Simulation summary

| Crystal | Space group | Case | Method | Calculated band gap [eV] | experimental value |
|---|---|---|---|---|---|
| quartz (SiO2) | #152 | uniaxial strain ∥ [0001]: +2.4% | HSE06@PBE | 7.61 | unstrained SiO2 (α-quartz, P3121): band gap = 8.9 eV |
| InAl2PAs2 | I-4m2 | - | B3LYP | 2.47 | - |